{"formula": "InGa6As7", "sg": "R3m", "case": "-1.6% biaxial strain in the (0001) plane", "xc": "r2SCAN meta-GGA", "calculated band gap [eV]": 0.51}
{"formula": "Pt₂GeSi₂", "sg": "#194", "xc": "r2SCAN meta-GGA", "atomic volume [Å3/atom]": 16.4}